Computed values

According to r2SCAN+rVV10, the (110) surface plane of β-CsBiS2 has a surface formation energy of 0.31 J m⁻².

At the r2SCAN+rVV10 level, monoclinic Cs5Bi4 intermetallic (C2/m) shows an E_form of -0.55 eV per atom.

At the DFT-r2SCAN level, Fe3CoAl4 (P4/mmm) shows a net magnetic moment μ of 0.00 μB per atom.

According to PBE0, tetragonal Zr8Si7O28(AsO4) (I-4) (remark: the magnetic order is undecided) has a largest atomic magnetic moment of 0.15 μB and a μ_0M of 0.02 T.

At the the study of doping limits (r2SCAN, against HSE06's band edges) level, Ga3SiCN3 (P3m1) shows a p-type pinning energy relative to the VBM of 1.94 eV and a CBM energy minus n-type Fermi-level pinning energy of 1.05 eV.

According to r2SCAN+rVV10, orthorhombic Ba2TmGaSe5 (barium thulium gallium selenide) (Cmc21) (remark: 4f moments left out) has a net magnetic moment μ of 0.00 μB per atom.

According to DFT-r2SCAN, rhombohedral Mn3C2 (manganese carbide) (R-3c) has an E_form of -0.01 eV per atom.

At the DFT-r2SCAN level, Ba2Mg16In (R3m) shows a cell volume per atom of 26.4 Å3/atom.

According to DFT-r2SCAN, Ni7Ir3 (C2/m) has a G-modulus of 108 GPa and a modulus of elasticity of 282 GPa.

At the a search for surface states (r2SCAN) level, orthorhombic Sr4In6O13 (strontium indium oxide) (Iba2) (remark: may differ on a face or cut of like energy) shows a calculated energy depth to which empty surface states extend into the bandgap of 0.00 eV, a calculated in-gap extent of occupied surface states above the bulk VBM of 0.09 eV and a calculated part of the energy gap E_g taken up by surface states of 0.09 eV.

According to DFT-r2SCAN, cubic Dy3Sb5O12 (I-43m) has an E_form of -2.43 eV per atom.

At the DFT-r2SCAN level, Ni2PtSi4 (R-3m) shows a density ρ of 7.43 g cm⁻³, an energy above the convex hull of competing phases of 2 meV per atom, a cohesion energy of 5.29 eV per atom and a DOS(E_F) of 0.25 per eV per atom.

According to DFT-r2SCAN, orthorhombic Cu2GaAlSe4 (copper gallium aluminum selenide) (P2221) has a cell volume per atom of 21.7 Å3/atom.

At the DFT-r2SCAN level, tetragonal La5Si4 (lanthanum silicide) (P41212) shows a G-modulus of 29 GPa and a modulus of elasticity of 75 GPa.

According to DFT-r2SCAN, hexagonal Hf2CSe (P63/mmc) has a density ρ of 11.73 g cm⁻³, an energy above the convex hull of competing phases of -99 meV per atom, a cohesion energy of 7.02 eV per atom and a DOS(E_F) of 0.15 per eV per atom.

According to DFT-r2SCAN, the (331) surface plane of orthorhombic SrLaAl3O7 (strontium lanthanum aluminum oxide) (Cmm2) has a surface formation energy of 1.48 J m⁻².

According to DFT-r2SCAN, orthorhombic Ti3MoIr2 intermetallic (Cmmm) has a G-modulus of 107 GPa and a modulus of elasticity of 277 GPa.

According to DFT-r2SCAN, the (01-15) surface of V3Ru4Si (R-3m) has a workfunction of 4.15 eV.

According to r2SCAN+rVV10, Ba3Sc2F12 (P4/mbm) has a G-modulus of 31 GPa and a modulus of elasticity of 82 GPa.

At the DFT-r2SCAN level, a neutral nitrogen vacancy in orthorhombic CdIn2GeN4 (Pmn21) (N-rich chemical potentials) shows a defect formation enthalpy ΔH_f of 1.06 eV.

Experiment gives WO2 (P21/c) a work function of 4.95 eV. At the DFT-r2SCAN level, the (110) surface plane of rutile WO2 shows a workfunction of 5.04 eV.

At the DFT-r2SCAN level, orthorhombic HfIr2 intermetallic (Cmmm) shows a density ρ of 19.52 g cm⁻³, an energy above the convex hull of competing phases of -6 meV per atom, a cohesion energy of 7.79 eV per atom and a DOS(E_F) of 0.54 per eV per atom.

At the DFT-r2SCAN level, monoclinic Lu5Te7 (lutetium telluride) (C2/m) shows an elongation of the equilibrium crystal shape of 1, an equilibrium morphology flatness of 1.218, an area fraction of the dominant facet family in the Wulff shape of 56 %, a surface energy weighted by Wulff facet area fractions of 0.41 J m⁻², an E_form (5 nm NP) of -1.349 eV per atom and a particle sphericity from the Wulff construction of 0.84.

At the DFT-r2SCAN level, the (101) surface plane of orthorhombic Ce2Ni2Zn intermetallic (Immm) shows a workfunction of 2.70 eV.